r2SCAN+rVV10 with HSE06 band edges predicts that the ThIr5 (10-10)/monoclinic HfO2 (10-1) interface (remark: this method failed a lab check: a barrier's change between two metals on one substrate) has a φ_Bn of 1.62 eV and a φ_Bp of 4.05 eV.
DFT-r2SCAN gives hexagonal AlCuY (space group P-62m) a bulk modulus B of 88 GPa.
r2SCAN+rVV10 with HSE06 band edges gives Imm2 SrSi6N8(100) on R-3m BaNiF6(11-20) a valence band lineup (SrSi6N8 measured from BaNiF6) of 2.72 eV and a conduction band lineup (SrSi6N8 measured from BaNiF6) of 3.18 eV.
r2SCAN+rVV10 gives Fd-3m LaRu2(100) on Pm-3m LiTl(100) a separation work of 2.20 J m⁻², a shortest interatomic distance across the interface of 2.76 Å and a contact potential difference Φ(LaRu2) − Φ(LiTl) of -0.133 eV.